Y4PdAg2Ga (R-3m), (10-10) face, 5.8 Å film; r²SCAN; work function 3.27 eV
SrMgAlSn2 (I-4m2), Bi atom occupying a Sn lattice site, 1 in 10; rev-vdW-DF2; density of states within about 0.4 eV of the Fermi level 0.354 states/eV per atom
TaPt2Pd (Pmmn); HSE06; density of states within about 0.2 eV of the Fermi level 0.313 states/eV per atom
CaMnCl4, Ga atom occupying a Mn lattice site in a sheet, 1 in 6; HSE06; electron affinity 4.87 eV
Ti2Se3 (P21/m), neutral Ti vacancy (site 2 of 2), 30-atom cell; r²SCAN; mean outward shift of the defect site's first shell of neighbours -0.009 Å; largest shift of a host atom 0.093 Å
MnN (I4/mmm), Li substituting for Mn, 1 in 16; v2-sregTM; density of states within about 0.4 eV of the Fermi level 0.416 states/eV per atom; spin polarisation near the Fermi level 4.13 %; net spin moment of the cell 4.84 μB; largest spin moment on one atom 3.107 μB
HfTiNi2Si2 (P-4m2); PBEsol; density 7.467 g/cm³; mean distance to the nearest neighbour 2.424 Å; mean distance from Ti to its 4 nearest neighbours 2.401 Å; mean distance from Hf to its 4 nearest neighbours 2.470 Å
Hf4C2AsSe (P-6m2), (11-20) face, 8.5 Å film; r²SCAN; surface energy 2.19 J/m2
GaAl2N3, (010) slab, about 14 Å thick ({110} on the underlying cubic axes), with In for the outermost Al; HSE06; calculated band gap 2.57 eV
Ti5Ni6Al (Immm); MACE-MPA-0 (machine-learned potential); shear modulus (Hill average) 41.63 GPa; Young's modulus (Hill average) 114.0 GPa; Poisson's ratio (Hill average) 0.370; longitudinal speed of sound in a polycrystal 5.586 km/s; transverse speed of sound in a polycrystal 2.541 km/s; elastic Debye temperature 360.2 K
ScPd2Cu (P4/mmm), Ag substituting for Cu, 1 in 8; HSE06; substitution energy 0.19 eV
RuB2 (Pmmn), Al substituting for B, 1 in 16; BEEF-vdW; density of states within about 0.4 eV of the Fermi level 0.273 states/eV per atom
Ni6In2SnSb (P-6m2); PBEsol (remark: without LO-TO splitting); highest zone-center phonon 297 cm-1
ordered PbS0.4Se0.2Te0.4 (C2/m), (010) face, 8.7 Å film; GAM (remark: doubtful: it includes the strain energy of another functional's geometry); surface energy 0.10 J/m2
ordered Ba0.25Sr0.75ZrO3 (Pm), neutral O vacancy (site 1 of 8), 40-atom cell, from the pure elements; GAM (remark: doubtful: it includes the strain energy of another functional's geometry); formation energy 6.11 eV
RbAg2Cl3, (010) film, about 8 Å thick (on the ordered crystal's own axes), with Cu for the outermost Ag; PBEsol; electron affinity 3.51 eV
VNiGe (Pnma), (001) face, 3.5 Å film; HSE06; density of states within about 0.2 eV of the Fermi level 0.365 states/eV per atom
Ge2BiSb3Te8 (Pm), two-dimensional crystal, 1 layer; r²SCAN+rVV10 (remark: doubtful); ionization potential 5.28 eV
α-uranium trioxide (P-3m1), (10-10) face, 13.0 Å film; HSE06; mean distance to the nearest neighbour 2.094 Å; distance between the film's outermost nuclei 11.87 Å; shortest distance between two atoms 2.009 Å
PdCuZnAl (P4mm); rev-vdW-DF2; density of states within about 0.2 eV of the Fermi level 0.283 states/eV per atom; mean Fermi velocity 10.35 10⁵ m/s
TiNb2SiGe5 (C2); r²SCAN+SOC; density of states within about 0.4 eV of the Fermi level 0.297 states/eV per atom; energy of mixing from TiNb2Ge6 and TiNb2Si6 in the C222 structure 11.44 meV/atom
NbMn2 (P63/mmc), neutral Mn vacancy (site 2 of 2), 36-atom cell; r²SCAN; mean outward shift of the defect site's first shell of neighbours -0.067 Å; largest shift of a host atom 0.081 Å
Ca2Ir3PtSi4 (C222), Fe substituting for Ir (4-fold site), 1 in 9; PBEsol; density of states within about 0.4 eV of the Fermi level 0.482 states/eV per atom
CoAgAl2 (I-4m2), (100) face, 5.5 Å film; r²SCAN+rVV10; work function 4.56 eV